Calculated properties

splitting of Si(CH3)2(CHCH2)* into co-products Si(CH3)2* and CH2CH* on the (111) face of copper; harmonic transition-state theory on r²SCAN+rVV10//rev-vdW-DF2 (remark: the same calculation in rev-vdW-DF2 missed its lab check on barriers); log10 of the forward rate constant in s⁻¹ (200 °C): 4.3; log10 of the forward rate constant in s⁻¹ (300 °C): 5.8; log10 of the forward rate constant in s⁻¹ (400 °C): 7.0; log10 of the backward rate constant in s⁻¹ (300 °C, per site at unit coverages): 11.8
reaction Ru(PhEt)* → Ru(cyclo[C(CHCH3)CHCHCHCHCH])* + H* on Ru(10-11), PhEt: ethylbenzene; harmonic transition-state theory on r²SCAN+rVV10//rev-vdW-DF2 (remark: the same calculation in rev-vdW-DF2 missed its lab check on barriers); log10 of the forward rate constant in s⁻¹ (200 °C): 8.3; log10 of the forward rate constant in s⁻¹ (300 °C): 9.0; log10 of the forward rate constant in s⁻¹ (400 °C): 9.6; log10 of the backward rate constant in s⁻¹ (300 °C, per site at unit coverages): -0.6